DFT results

Ag2CuSnSe4 (I-42m, tetragonal), neutral Se-on-Sn antisite (SeSn), 32-atom cell, chemical potentials of the pure elements; mBEEF (remark: doubtful: it includes the strain energy of another functional's geometry); ΔE_f: 2.4 eV
Chevrel-phase Mo6SnSe8, neutral Mo interstitial (Mo_i), 30-atom cell, chemical potentials of the pure elements; SevenNet-l3i5 (machine-learned potential); ΔE_f: 1.2 eV